First-principles data

Calculations on ScAgBi2 (space group P4/nmm) with r²SCAN+rVV10 yield a ħω_p (intraband, unscreened) of 4.73 eV, a lowest of the three principal unscreened plasma energies of 3.27 eV, a lowest plasmon energy of 13.72 eV, a Q<sub>LSP</sub> (−ε′/ε″) at 633 nm of 0.16, an absorptance averaged over the solar spectrum in the opaque limit of 37 % and a daylight transmission at 10 nm thickness of 19 %. Calculations on AlCrCl<sub>6</sub> (space group C2, No. 5) with r²SCAN+U+rVV10 yield a Bader partial charge averaged over Al sites of 2.47 e, a Bader partial charge averaged over Cr sites of 1.66 e and a Bader partial charge averaged over Cl sites of -0.69 e. Calculations on Sr<sub>2</sub>Zn<sub>3</sub>Al (space group Cm, No. 8) with r2SCAN meta-GGA yield a Zn 3d electron count per atom (filled states) of 10, an E<sub>F</sub>-referenced center of mass of the occupied Zn 3d partial DOS of -7.25 eV, an Al 3p electron count per atom (filled states) of 3.5 and an E<sub>F</sub>-referenced center of mass of the occupied Al 3p partial DOS of -1.73 eV. With r2SCAN meta-GGA, we obtain for Y<sub>3</sub>PSe<sub>2</sub> (space group Immm, No. 71) a CIELAB lightness L* of 45, a color coordinate a* of 32, a color parameter b* of -3 and a C*<sub>ab</sub> of 32. With HSE06 hybrid DFT, we obtain for Ba<sub>3</sub>V<sub>2</sub>S<sub>8</sub> (space group R-3m, No. 166) a calculated band gap of 2.1 eV. Calculations on NdCrOS2 (space group C2/m) with r2SCAN meta-GGA yield an electron effective mass m* of 1.60 m_0. With r2SCAN meta-GGA, we obtain for NbFe<sub>4</sub>Ni<sub>15</sub> (space group P4/mmm, No. 123) a zz component of the Nb electric-field-gradient tensor in its principal axis system of 0.80 ×10²¹ V/m², an EFG asymmetry (Nb) of 0.00, a size of the Nb NMR quadrupolar coupling C<sub>Q</sub> of 6.20 MHz and a highest-frequency Nb NQR line of 1.03 MHz. With r2SCAN meta-GGA, we obtain for Mg5In2Sn (space group I4/mmm) a formation energy per atom of -0.1 eV atom⁻¹.